* NbFe4Al5 intermetallic (space group C2/m): PBEsol (remark: the magnetic order is undecided) highest magnetic moment on any atom 0.08 μB, magnetization 0.00 T, magnitude of the spin polarisation P at the Fermi energy 28 %, magnetic energy difference ΔE = E_other − E_FM (lowest-energy other order) 0.0 meV per magnetic atom
* iron chromium oxide (FeCr3O6) (space group R-3): r²SCAN+U highest magnetic moment on any atom 3.89 μB, magnetization 0.00 T, magnetic energy difference ΔE = E_other − E_FM (lowest-energy other order) -91 meV per magnetic atom
* cesium strontium gadolinium telluride (CsSr2GdTe4) (space group I4/mmm): r²SCAN+rVV10 highest magnetic moment on any atom 7.03 μB, magnetization 0.00 T, magnetic energy difference ΔE = E_other − E_FM (lowest-energy other order) -4.6 meV per magnetic atom
* CrOsO4 (space group Cmmm): r2SCAN highest magnetic moment on any atom 2.27 μB, magnetization 0.00 T, magnitude of the spin polarisation P at the Fermi energy 0.0 %, magnetic energy difference ΔE = E_other − E_FM (lowest-energy other order) -51 meV per magnetic atom